N5TaTi2VZr (space group Imm2); PBE; cell volume per atom 10 Å^3/atom